First-principles data

When MoRuP (Pnma) is calculated with r2SCAN meta-GGA, the mass density is 9.36 g/cm^3, the E$_{hull}$ (compound itself excluded from the hull) is -40 meV atom⁻¹, the cohesive energy E$_{c}$ is 5.67 eV per atom and the N(E$_{F}$) is 0.41 per eV per atom.
When AgHfIr$_{2}$Mg$_{2}$ (P4/mmm, tetragonal) is calculated with DFT (PBEsol), the phonon contribution to the resistivity at T = 300 K along the best-conducting axis, including spin-orbit effects is 5.60 μΩ-cm, the maximum-to-minimum directional resistivity ratio including the spin-orbit interaction is 2.91, the ρ$_{ph}$(77 K) from Ziman's formula (SOC included) is 1.86 μΩ-cm, the temperature coefficient of the phonon-limited resistivity at 300 K with spin-orbit coupling is 0.355 % per K, the Drude momentum relaxation time at T = 300 K including spin–orbit interaction is 23.2 fs and the Drude plasma frequency ω$_{p}$ from PBEsol with SOC is 4.61 eV.
Experiment gives BaSiF6 (R-3m) a formation enthalpy of -2894 kJ/mol (298 K). When barium fluosilicate (R-3, rhombohedral) is calculated with r2SCAN meta-GGA, the formation energy per atom is -3.84 eV per atom.
When Zr2Nb5Pb (P4/mmm) is calculated with linear response in r²SCAN, the electron-phonon coupling parameter λ$_{el}$-ph is 1.05.
We ran r2SCAN meta-GGA on Fe7TaO12 (P1) and found that its modulus of rigidity (G) is 74 GPa and its elastic modulus is 196 GPa.
We ran r2SCAN meta-GGA on Ca2YC6 (C2/m) and found that its bulk modulus K is 78 GPa.
We ran r²SCAN+rVV10 on copper tungsten selenide (I-42m, tetragonal) and found that its mass density is 6.33 g/cm^3, its E$_{hull}$ (compound itself excluded from the hull) is 6 meV atom⁻¹ and its cohesive energy E$_{c}$ is 4.29 eV per atom.
When a (10-10)-oriented F$_{6}$NNbO surface (R3, rhombohedral) is calculated with r²SCAN+rVV10 (remark: perhaps lowered by a distortion), the surface energy σ is 0.14 J/m².
We ran Boltzmann equation in PET-MAD, on a structure that the potential relaxed and DFT didn't on Ge$_{4}$Hf$_{4}$O$_{20}$PbSr$_{3}$ (P2, monoclinic) (temperature: 300) and found that its off-diagonal fraction κ$_{OD}$/κ$_{L}$ at 300 K (phonon Boltzmann transport, MLFF) is 40.76 %, its proportion of heat-carrying phonon scattering due to 4-phonon interactions at 300 K (Peierls-Boltzmann equation, machine-learning force field) is 9.6 %, its phonon MFP at 50% of cumulative κ$_{L}$ at 300 K from the Boltzmann transport equation with an MLIP is 2.6 nm, its lattice thermal conductivity κ$_{a}$ at 300 K (Boltzmann transport, ML potential) is 1.42 W/m-K, its phononic thermal conductivity κ$_{ph}$ parallel to the crystallographic b axis at 300 K from the BTE with a machine learning potential (MLP) is 1.03 W/m-K and its lattice thermal conductivity κ$_{L}$ in the c direction at 300 K from the phonon BTE with a machine learning interatomic potential is 1.33 W/m-K.
We ran AMSET without the carriers' screening of phonons (r²SCAN's bands fitted to HSE06's, with spin-orbit coupling) on CsGaP$_{2}$ (P2$_{1}$2$_{1}$2$_{1}$, orthorhombic) and found that its p-type carrier mobility at 900 K computed with AMSET is 1 cm²/Vs, its maximum p-type power factor at 900 K from AMSET is 11.0 μW/(cm K²), its S (AMSET, p = 10¹⁹ cm⁻³, T = 900 K) is 654 μV/K, its dimensionless figure of merit at 900 K, optimized over hole concentration, for an assumed phonon thermal conductivity is 0.80, its hole drift mobility along the second-best axis at T = 900 K from AMSET is 2 cm²/Vs and its polar optical phonon scattering rate of holes in the pure crystal at 900 K is 513.3 per ps.
As measured, As4O6 (amorphous) has a shear modulus of 4.5 GPa and a Young's modulus of 11.9 GPa. We ran r²SCAN+rVV10 on arsenolite (arsenious oxide) and found that its modulus of rigidity (G) is 11 GPa and its elastic modulus is 27 GPa.
When CoOs2P6 (P-1) is calculated with r2SCAN meta-GGA, the bulk modulus K is 202 GPa.
When Sc2SbI2 (P-3m1) is calculated with r2SCAN meta-GGA, the net magnetic moment μ is 0.00 Bohr magnetons per atom.
We ran HSE06 hybrid DFT on B$_{2}$F$_{2}$O$_{7}$P$_{2}$ (P-3, trigonal) and found that its calculated minimum direct energy gap is 8.63 eV.
When Hf$_{2}$O$_{9}$V$_{2}$ (Cmce, orthorhombic) (temperature: 300) is calculated with r²SCAN+U, the four-phonon scattering fraction for heat-carrying modes at 300 K from the Boltzmann transport equation with r2SCAN+U is 13.9 % and the Λ$_{50}$ (r2SCAN+U phonon BTE, 300 K) is 14.6 nm.
We ran r2SCAN meta-GGA on Pb3O4 (Pbam) and found that its aa component of the lattice thermal conductivity tensor at 300 K (BTE with r2SCAN force constants) is 1.55 W/m-K, its component of the lattice thermal conductivity tensor along b at 300 K (DFT-r2SCAN, BTE) is 1.19 W/m-K, its lattice thermal conductivity along the c axis at 300 K (BTE, r2SCAN) is 3.04 W/m-K, its phonon mean-free-path at a normalised accumulated thermal conductivity of 0.5 at 300 K (Peierls–Boltzmann equation, r²SCAN) is 6.1 nm, its κ$_{L}$ (avg., isotopically pure, 300 K, r2SCAN-BTE) is 1.93 W/m-K and its four-phonon (4ph) share of scattering among the phonons responsible for heat transport at 300 K from the Peierls–Boltzmann equation in r2SCAN is 17.1 %.
When Ca$_{2}$FGa$_{2}$N$_{2}$Na (Cmcm, orthorhombic) is calculated with r2SCAN meta-GGA, the e-ph-limited resistivity at 300 K, minimised over current direction is 15.84 μΩ-cm.
We ran r2SCAN meta-GGA on Li3Sc2Al15 (R-3m) and found that its mean atomic volume is 16.6 A^3/atom.
When AlO$_{4}$W (C2/m, monoclinic) (temperature: 300) is calculated with r2SCAN meta-GGA, the largest eigenvalue of κ$_{lat}$ (r2SCAN, phonon BTE, T = 300 K) is 45.94 W/m-K, the κ$_{L}$ (avg., isotopically pure, 300 K, r2SCAN-BTE) is 33.55 W/m-K, the four-phonon (4ph) share of scattering among the phonons responsible for heat transport at 300 K from the Peierls–Boltzmann equation in r2SCAN is 2.4 %, the phonon mean-free-path at a normalised accumulated thermal conductivity of 0.5 at 300 K (Peierls–Boltzmann equation, r²SCAN) is 73.4 nm, the aa component of the lattice thermal conductivity tensor at 300 K (BTE with r2SCAN force constants) is 25.50 W/m-K and the component of the lattice thermal conductivity tensor along b at 300 K (DFT-r2SCAN, BTE) is 45.94 W/m-K.
We ran r²SCAN+rVV10 on CsCu$_{3}$Se$_{3}$ (P6$_{3}$/mcm, hexagonal) and found that its smallest principal plasma frequency ħω_p is 0.35 eV, its principal plasma energy ratio ħω_p,mid/ħω_p,max is 1, its flat-surface absorptance averaged over the solar spectrum is 56 %, its light transmittance τ$_{v}$ of a layer of thickness 10 nm under daylight illumination is 94 %, its plasmonic quality factor −ε$_{1}$/ε$_{2}$ at 633 nm is 0.00 and its reflectance R at λ = 633 nm is 43 %.
When B$_{6}$CuSi (Cmce, orthorhombic) is calculated with r²SCAN+rVV10, the net magnetic moment μ is 0.00 Bohr magnetons per atom.
When AlCo$_{2}$La$_{2}$ (C2/c, monoclinic) is calculated with r2SCAN meta-GGA, the net magnetic moment μ is 0.00 Bohr magnetons per atom.
We ran r²SCAN+rVV10 on a (1 0 0)-oriented Ag$_{2}$Bi$_{2}$O$_{7}$W surface (Cc, monoclinic) and found that its surface energy σ is 0.91 J/m².
We ran TASK on LaAgOTe (R-3m) and found that its calculated difference between the minimum direct gap and the fundamental gap with the TASK functional is 0.10 eV.